DFT results

PBE0-D3(BJ)/SMD//B3LYP-D4 with 12 explicit outer waters predicts that the aqueous equilibrium [GeCl4(H2O)] + Cl⁻ ⇌ [GeCl5(H2O)]⁻ (remark: the same calculation in ωB97M-V/SMD missed its lab check; the method's mean absolute error on like measurements is 2.2 log units; a species often fell apart among outer waters) has a log10 of the association constant at 25 °C of -1.1.